First-principles data

a free-standing (101) film of 8 cation layers cut from polar orthorhombic (Pca21) HfO2 (polar axis c, at +1.5% biaxial strain, bare) was studied in r2SCAN+rVV10 (remark: not checked against measurements; it may have no barrier to the lower form; only metastable; the k-mesh can miss a band edge), where its ionization energy at the positive polar face equals 4.66 eV, its ionisation energy at the polarisation's negative face equals 6.78 eV, its electron affinity χ of the positively poled surface equals 1.86 eV, its P− surface electron affinity equals 3.98 eV and its theoretical band-gap energy (counting any surface states) equals 2.80 eV. Within one-shot HSE06 on r2SCAN+rVV10 orbitals and geometries, a freestanding ZrO<sub>2</sub> membrane with (110) faces and 8 cation layers, derived from the polar oIII polymorph (Pca2_1) (polar along c, each face carrying 1 HCl per 37 Å² surface cell) (remark: not checked against measurements; sensitive to the arrangement of H; the k-mesh can miss a band edge) is found to have an ionisation potential averaged over the two faces of 8.71 eV, a mean electron affinity of the two faces of 3.12 eV and a theoretical band-gap energy (counting any surface states) of 5.59 eV. a freestanding Hf<sub>0.5</sub>Zr<sub>0.5</sub>O<sub>2</sub> membrane with (101) faces and 6 cation layers, derived from the polar oIII polymorph (Pca2_1) (polarization along c, alternating Hf and Zr planes, 1×2 supercell, 1 O²⁻ moved from the negative to the positive surface per 74 Å² cell) was studied in one-shot HSE06 on r2SCAN+rVV10 orbitals and geometries (remark: not checked against measurements; the k-mesh can miss a band edge), where its ionization energy at the positive polar face equals 7.50 eV, its ionisation energy at the polarisation's negative face equals 6.91 eV, its electron affinity χ of the positively poled surface equals 2.40 eV, its P− surface electron affinity equals 1.81 eV and its theoretical band-gap energy (counting any surface states) equals 5.10 eV.